Formula, Case, Method, Volume [Å^3/atom]
cubic strontium ferrate(IV), "(110) biaxial strain, ε = -3%", r2SCAN meta-GGA, 10.7